DFT results

* Sn2Si4C5Ge [P3m1], neutral Sn vacancy (site 2 of 2), 36-atom cell, from the pure elements: PET-MAD-S 1.6 (machine-learned potential) defect formation enthalpy ΔH$_{f}$ 4.70 eV
* Hf$_{4}$ZrN$_{5}$ [No. 166], neutral $\mathrm{V_{Hf}}$ defect (site 1 of 2), 40-atom supercell, referenced to the pure elements: DFT (PBEsol) (remark: doubtful) defect formation enthalpy ΔH$_{f}$ 2.81 eV
* rhombohedral perovskite KNbO$_{3}$, neutral $\mathrm{V_{Nb}}$ defect, 35-atom supercell, referenced to the pure elements: DFT (PBE) defect formation enthalpy ΔH$_{f}$ 16.30 eV
* W4GeSi7 [Amm2], neutral W vacancy (next to 3 Ge and 7 Si), 36-atom cell, from the pure elements: DFT (r2SCAN) defect formation enthalpy ΔH$_{f}$ 2.73 eV
* zinc-blende GaN, neutral $\mathrm{V_{N}}$ defect, supercell of 32 atoms, under gallium-rich conditions: DFT (PBE) defect formation enthalpy ΔH$_{f}$ 2.66 eV
* PtCo$_{2}$Si$_{6}$ [No. 71], neutral $\mathrm{V_{Si}}$ defect (9-fold site), 36-atom supercell, referenced to the pure elements: PET-OMat-S (machine-learned potential) defect formation enthalpy ΔH$_{f}$ 1.30 eV
* BiGeSbTe4 [R3m, #160], neutral missing Bi atom (V_{Bi}), 28-atom cell, from the pure elements: DFT-LDA (remark: doubtful: it includes the strain energy of another functional's geometry) defect formation enthalpy ΔH$_{f}$ 2.26 eV
* Sc$_{3}$Au$_{3}$Ga$_{8}$ [No. 12], neutral $\mathrm{V_{Sc}}$ defect (18-fold site), 28-atom supercell, referenced to the pure elements: DFT (PBE) defect formation enthalpy ΔH$_{f}$ 1.72 eV
* TiSi [No. 65], neutral $\mathrm{Si_{Ti}}$ defect, supercell of 32 atoms, under titanium-rich conditions: DFT (PBE) defect formation enthalpy ΔH$_{f}$ 2.37 eV
* shandite-type Rh$_{3}$Pb$_{2}$Se$_{2}$, neutral $\mathrm{Rh_{Pb}}$ defect (6-fold site), 28-atom supercell, referenced to the pure elements: DFT (r2SCAN) defect formation enthalpy ΔH$_{f}$ 2.24 eV
* HfWO$_{5}$ [No. 26], neutral $\mathrm{W_{Hf}}$ defect, 28-atom supercell, referenced to the pure elements: DFT-LDA (remark: doubtful: it includes the strain energy of another functional's geometry) defect formation enthalpy ΔH$_{f}$ 5.17 eV
* V$_{3}$CN$_{2}$ [No. 164], neutral $\mathrm{Vac_{V}}$ defect (next to 6 N), 24-atom supercell, referenced to the pure elements: DFT-LDA (remark: doubtful: it includes the strain energy of another functional's geometry) defect formation enthalpy ΔH$_{f}$ 2.56 eV